DFT results

compound	space group	functional	result
calcium dioxide	Pa-3	r2SCAN+rVV10	net magnetic moment μ 0.0 μB per atom
ordered Hg0.5Zn0.5SnP2	I-42m	DFT-HSE06	theoretical smallest direct band-gap energy Eg,dir 0.77 eV; theoretical SOC-corrected band gap 0.74 eV; crystal density 5.44 g/cm^3; E_hull (compound itself excluded from the hull) 15 meV atom⁻¹
Sr5V3O13	P-6	r2SCAN+U	theoretical Eg 2.5 eV
Rb2CdO2	Pbcn	r2SCAN+rVV10	E_f -1.3 eV per atom